First-principles data

With r²SCAN+rVV10, we obtain for monoclinic Cd2P6O17 (space group P2_1/c, no. 14) a density of 3.29 g/cm³, an energy above competing phases of 8 meV/atom and a cohesive energy of 5.08 eV/atom. With GGA-PBE, we obtain for hexagonal AlTi2B6 (space group P6/mmm, no. 191) a density of 4.03 g/cm³, an energy above competing phases of 40 meV/atom, a cohesive energy of 6.41 eV/atom and a states at Fermi level of 0.17 per eV per atom. With r²SCAN, we obtain for Rb3Li2CrTe4 (space group P21/m) a density of 4.16 g/cm³, an energy above competing phases of 118 meV/atom and a cohesive energy of 2.75 eV/atom. Calculations on K3CuO2 (space group P42/mnm) with GGA-PBE yield a density of 2.67 g/cm³, an energy above competing phases of 7 meV/atom and a cohesive energy of 3.12 eV/atom.